Simulation summary

crystal, case, theory, remark, mixing energy relative to isostructural MgI₂ and MgBr₂ sheets [meV atom⁻¹]
ordered MgI₀.₂₅Br₁.₇₅, sheet, PBEsol, doubtful: the cell and its end members may not have kept one structure, 4.437
Mg4I3Br5, sheet, revPBE, doubtful: it includes the strain energy of another functional's geometry, 7.838